C dangling bond (backed by three Si) with added OH near the interface of Al2O3 on 4H-SiC(0001), 1.0 Å deep in 4H-SiC, interface 2, C-face (000-1) 4H-SiC/Al2O3; r²SCAN (remark: one site in one model; the site was built around H, so may be tight; a lower structure may be missing; includes a wider rearrangement of the stack; involves a charge that breaks a bond of the interface's own; its depth differs with its charge; not checked against measurements); BE relative to a free OH radical (positive = bound), charge state -1 initial and final: 3.22 eV; binding energy (positive if bound) relative to a free OH radical (Fermi level at mid-gap of 4H-SiC): 4.75 eV
O dangling bond (backed by one Si) with added OH near the interface of SiO2 on the polar faces of 4H-SiC, a-SiO2, 3.3 Å from interface 1 with the Si-terminated (0001) face of 4H-SiC; r²SCAN (remark: one site in one model; the site was built around H, so may be tight; a lower structure may be missing; not checked against measurements); BE relative to a free OH radical (positive = bound), charge state 0 initial and final: 2.17 eV; binding energy (positive if bound) relative to a free OH radical (Fermi level at the VBM of 4H-SiC): 2.17 eV; binding energy (positive if bound) relative to a free OH radical (Fermi level at mid-gap of 4H-SiC): 1.46 eV; binding energy (positive if bound) relative to a free OH radical (Fermi level at the CBM of 4H-SiC): 0.16 eV